When Os on Si's site in β-Si3N4 in P63/m (charge -1, spin 1/2, about Cs symmetry) is calculated with DD-PBE0 on HSE06 geometries, the total nitrogen spin population is 0.28 electrons, the total osmium spin population is 0.66 electrons and the total silicon spin population is 0.07 electrons.